First-principles data

Ba$_5$Ta$_2$O$_{10}$ [Cmc2$_1$, #36]
functional: DFT-r2SCAN
remark: has imaginary modes; without LO-TO splitting
highest zone-center phonon: 802 cm⁻¹

Ru$_2$VGa [Fm$\bar{3}$m, #225]
functional: DFT-r2SCAN
plasma energy: 2.1 eV
root mean square Fermi speed: 0.42 ×10⁶ m/s
coupling weighted logarithmic mean phonon energy: 22 meV
coupling weighted root mean square phonon energy: 24 meV
lambda times mean square phonon energy: 56 meV²
phonon energy below which half of lambda lies: 23 meV